At the r²SCAN level, the substitutional-interstitial Cu-C pair (Cu on the Mo site) in Mo (Im-3m, no. 229) (supercell of 108 sites, pair distance 1.89 Å, 4 shared host neighbours, C with 5 neighbouring Mo) shows an excess relaxation volume of the pair over the two separated defects combined of -2.3 Å³, a maximum host-atom displacement of 0.34 angstrom, a Cu Bader charge of -0.24 e, a shortest copper-molybdenum distance of 2.59 angstrom, an off-centre shift of copper relative to its lattice site of 0.41 angstrom and a C Bader charge of -1.39 e.